Crystal; Space group; Case; Theory; Calculated band-gap energy [eV]
Ba2Al; C2/m, No. 12; -; r2SCAN meta-GGA; 0.00
CdAt2; Fdd2; -; HISS+SOC; 1.50
SrZn2F6; P-31m, No. 162; -; HSE06 hybrid DFT; 7.01
2H-CuAlO2; P63/mmc, No. 194; (10-10)-oriented surface, t_film = 12.3 Å; N12-SX; 2.91
HfSi2; -; (0001) film, about 11 Å thick, with Nb for the outermost Hf; HSE06 hybrid DFT; 0.00
alpha-spodumene (LiAlSi2O6); -; -; HSE06 hybrid DFT; 7.53
TaCr5; Cmmm, No. 65; -; HSE06 hybrid DFT; 0.00
ordered W1.5Mo0.5Cr; P4/mmm, No. 123; (110)-oriented surface, t_film = 6.5 Å; HSE06 hybrid DFT; 0.00